clean W(110), reaction Mo(NtBu)2(NMe2)2 → Mo(NtBu)2(NMe2)* + NMe2* (Mo(NtBu)2(NMe2)2 = bis(tert-butylimido)bis(dimethylamido)molybdenum) at a full inhibitor layer of aniline (bound by aniline → C6H6N* + ½ H2; 2.0 per nm²), less one molecule per cell,, in-plane cell area 1.48 nm² by rev-vdW-DF2//r²SCAN+rVV10 (remark: not checked against measurements) -> energy of the transition state with respect to the separated reactants -1.61 eV, ΔE‡ (from the adsorbed state) 0.44 eV, change in transition-state energy due to the inhibitor (inhibited − uninhibited, most favorable site on each) 3.14 eV, reaction energy from the separated reactants to the adsorbed products -2.67 eV
a-SiO2 with an OH site density of 4.1 sites/nm², reaction O-H* + HfCp(NMe2)3 → O-Hf(C5H5)(NMe2)2* + HNMe2 (HfCp(NMe2)3 = (cyclopentadienyl)tris(dimethylamido)hafnium) at a full inhibitor layer of bis(dimethylamino)dimethylsilane (bound by SiMe2(NMe2)2 + H* → SiC4H12N* + C2H7N; 2.1 per nm²), in-plane cell area 1.45 nm² by optB88-vdW//r²SCAN+rVV10 (remark: not checked against measurements; an unconfirmed saddle; one patch of a glass that a learned potential made; the slab has a lower form) -> energy of the transition state with respect to the separated reactants -0.50 eV, ΔE‡ (from the adsorbed state) 0.62 eV, change in transition-state energy due to the inhibitor (inhibited − uninhibited, most favorable site on each) 1.40 eV
LaAlO3 glass, reaction La-O + H2O → La-OH + H-O of one molecule with one La-O bond, a single bond of length 2.5 Å selected for low TS energy, target La bound to 6 O, departing O bound to 1 Al plus 3 La at 91°, 111° and 141° from the bond by r²SCAN+rVV10 (remark: barely checked against measurements; a learned potential made the glass; other bonds change too; probably about 0.2 eV too low, to judge by coupled cluster on molecules; the search is unsure in glasses with a metal; the attacked bond doesn't fully break) -> saddle-point energy (isolated molecule + pristine glass taken as zero) -0.88 eV
Si36N22C28H54 model of a-SiCN:H at 39 at% H, reaction Si-CH3 + CH3OH → Si-OCH3 + CH4 of one molecule with one Si-CH3 bond, one site picked for a low-lying TS, d(Si–C) = 1.87 Å, attacked Si bound to 2 N + 2 C, leaving C to 3 H + 1 Si, ∠Si–C–X = 109°, 110°, 114° by PBE0-D3(BJ) on r²SCAN+rVV10 geometries (remark: barely checked against measurements; the glass is a bond-switching model; probably about 0.2 eV too low, to judge by coupled cluster on molecules) -> saddle-point energy (isolated molecule + pristine glass taken as zero) 1.35 eV, E_act with respect to the molecule's most favorable state next to the bond 1.74 eV
a-HfO2 with an OH site density of 6.7 sites/nm², reaction O-[C3H9Si]* + Hf(OtBu)4 → O-Hf(OtBu)3* + [C3H9Si]OtBu (Hf(OtBu)4 = tetrakis(tert-butoxo)hafnium) at a full inhibitor layer of (dimethylamino)trimethylsilane (bound by SiMe3(NMe2) + H* → SiC3H9* + C2H7N; 2.5 per nm²), less one molecule per cell,, in-plane cell area 1.19 nm² by r²SCAN+rVV10 (remark: not checked against measurements; an unconfirmed saddle; one patch of a glass that a learned potential made) -> energy of the transition state with respect to the separated reactants 0.60 eV
Si(100) (2×1) reconstructed surface with every dimer atom capped by one Cl, reaction Cl* + Si2H6 → SiH3* + SiH3Cl, in-plane cell area 1.18 nm² by rev-vdW-DF2//r²SCAN+rVV10 (remark: r2SCAN+rVV10 missed its lab check on barriers; a higher saddle may lie on the way; the saddle covers only part of the step) -> energy of the transition state with respect to the separated reactants 2.03 eV
amorphous Si3N4 surface with 4.3 NH2 nm⁻² and 4.3 NH nm⁻², reaction [C3H4F3S]* + MoO2Cl2 → Cl* + [C3H4F3S]MoO2Cl at a full inhibitor layer of CF3C2H4SH (bound by CF3C2H4SH + NH2* → C3H4SF3* + NH3; 3.4 per nm²), in-plane cell area 1.16 nm² by HSE06-D3(BJ)//r²SCAN+rVV10 (remark: not checked against measurements; from a constrained structure, not a true saddle; its edge-sharing tetrahedra may be unusually reactive; one patch of a glass that a learned potential made; the slab has a lower form; the true top may be higher) -> energy of the transition state with respect to the separated reactants -0.23 eV, ΔE‡ (from the adsorbed state) 0.30 eV
clean Mo(110), reaction [C6H5O]* + MoCl5 → Cl* + [C6H5O]MoCl4* at a full inhibitor layer of phenol (bound by phenol → C6H5O* + ½ H2; 2.6 per nm²), in-plane cell area 1.54 nm² by optB88-vdW//r²SCAN+rVV10 (remark: not checked against measurements) -> energy of the transition state with respect to the separated reactants -0.52 eV, reaction energy from the separated reactants to the adsorbed products -0.57 eV